DFT results

Calculations on ordered W0.5Mo0.5S2 (P-6m2) (under 3 GPa pressure) with PBE+D3(BJ) yield a lowest optical phonon at the zone centre (negative if imaginary) of 42.62 cm⁻¹, a mean electronic relative permittivity of 12.90 and a long-wavelength refractive index (mean over directions) of 3.592.

With MACE-MPA-0+D3(BJ) (machine-learned potential), we obtain for ZrGeO4 (P-4m2) a lowest optical phonon at the zone centre (negative if imaginary) of -88.90 cm⁻¹.

Calculations on WSiGe (P3_212) (+1.5% strain applied along the [0001] axis) with r²SCAN yield a lowest optical phonon at the zone centre (negative if imaginary) of 127.3 cm⁻¹.

With GGA-PBE, we obtain for Al6P2As3Sb (Cm) ([001] axis strained by +1.6%, remaining dimensions unchanged) a lowest optical phonon at the zone centre (negative if imaginary) of 76.31 cm⁻¹.